clean TiN(100), reaction RuCpEt(CO)2 → C9H9O2Ru* + H* (by C-H scission, with the H going to the surface's N; RuCpEt(CO)2 = dicarbonyl(cyclopentadienyl)(ethyl)ruthenium), 1.16 nm² cell
functional: r²SCAN+rVV10
Bader charge of the reacting Ti atom at the transition state: 1.86 e
Bader charge of the reacting N atom at the transition state: -1.74 e
Bader charge of the reacting C atom at the transition state: -0.42 e
Bader charge of the reacting H atom at the transition state: 0.34 e

bare (001) face of TiSi2 in the C54 structure (Strukturbericht notation), reaction Ru(EtCp)(dmpd) → C14H19Ru* + H* (by C-H scission; Ru(EtCp)(dmpd) = (2,4-dimethylpentadienyl)(ethylcyclopentadienyl)ruthenium), 1.57 nm² cell
functional: r²SCAN+rVV10
remark: the slab has a lower form
Bader charge of the reacting Ti atom at the transition state: 1.38 e
Bader charge of the reacting Si atom at the transition state: -0.49 e
Bader charge of the reacting C atom at the transition state: -0.43 e
Bader charge of the reacting H atom at the transition state: -0.07 e